## NbV4Ni4P4 in I4/m
r²SCAN results
formation energy: -0.79 eV/atom

## V9Zn in #65
r²SCAN results
formation energy: -0.01 eV/atom

## Al7Si16AsO48 in #1
r2SCAN+rVV10 results
formation energy: -2.85 eV/atom

## NiAl31Bi16Sb16 in #5
r2SCAN+rVV10 results
formation energy: -0.08 eV/atom

## Ba24Sr7CaO32 in R3m
r2SCAN0 results
formation energy: -2.77 eV/atom

## Cd4TeSe3 in #215
r2SCAN+rVV10 results
formation energy: -0.66 eV/atom

## BaSrHf2O6 in #225
r²SCAN results
formation energy: -3.63 eV/atom

## VMoSi4 in #3
r²SCAN results
formation energy: -0.45 eV/atom

## SrLa3MgAlO8 in Amm2
r²SCAN results
formation energy: -3.46 eV/atom

## Sr7CdTi6Ir2O24 in P2
HSE results
formation energy: -2.75 eV/atom

## Be15MoS16 in #121
r²SCAN results
formation energy: -1.08 eV/atom

## Zn16VW7O32 in #5
r2SCAN+U results
formation energy: -1.72 eV/atom

## VCr11Si24 in F222
r2SCANh results
formation energy: -0.16 eV/atom

## A15 tantalum
r2SCAN+rVV10 results
formation energy: 0.02 eV/atom

## Mg2WPd9 in P4/mmm
r²SCAN results
formation energy: -0.34 eV/atom

## Tc3NiP4 in #6
r²SCAN results
formation energy: -0.63 eV/atom

## Pr7Pt3 in #186
r²SCAN results
formation energy: -0.80 eV/atom

## Sr2Ni5Zn12 in #166
r²SCAN results
formation energy: -0.22 eV/atom

## Ca4Al2Si2O11 in #5
r2SCAN+rVV10 results
formation energy: -3.35 eV/atom

## Au in Fm-3m, no spin
r²SCAN results
formation energy: 0.00 eV/atom

## chalcopyrite BeGeAs2
r²SCAN results
formation energy: -0.24 eV/atom

## ScTaO4 in Cmmm
r²SCAN results
formation energy: -3.43 eV/atom

## ZnPdF6 in #148
r2SCAN+rVV10 results
formation energy: -1.93 eV/atom

## Ag3SbSe3 in R3c
r2SCAN+rVV10 results
formation energy: -0.16 eV/atom

## NaBiSeS in #12
r2SCAN+rVV10 results
formation energy: -0.85 eV/atom

## SrRu in #221, non-spin-polarized
r²SCAN results
formation energy: 0.94 eV/atom

## Sr3Ir2Sn2 in #57
r²SCAN results
formation energy: -0.61 eV/atom

## Tb2Er3Ge4 in P21/c
r²SCAN results
formation energy: -1.01 eV/atom

## HgGa2SnAs4 in #121
HSE06+D3 results
formation energy: -0.20 eV/atom

## Ag2Te4O11 in P-1
HSE results
formation energy: -0.76 eV/atom

## Ga4O2(BO4)(BO3) in #31
r²SCAN results
formation energy: -2.14 eV/atom

## Sr2NiGe3 in #69
GGA-PBEsol results
formation energy: -0.59 eV/atom